Simulation summary

When BaBi [C2/m, monoclinic] is calculated with DFT (PBEsol), the formation energy is -0.86 eV per atom.
When KNa₂AuSe₂ [Pnnm, orthorhombic] is calculated with hybrid DFT (HSE06), the bulk modulus is 20 GPa.